Computed values

Within OFR2, tetragonal Mn2AlPb (I4mm, #107) is found to have a mean atomic volume of 15.7 Å³ per atom.
tetragonal Ti4Co2AlGa5 (I4mm, #107) was studied in r2SCAN, where its mean atomic volume equals 14.2 Å³ per atom.
Within PET-OMat-S (machine-learned potential), BaEu4Cd (P4/mmm) is found to have a mean atomic volume of 42.8 Å³ per atom.
Within r2SCAN, rhombohedral AlIn3O6 (R3, #146) is found to have a mean atomic volume of 11.5 Å³ per atom.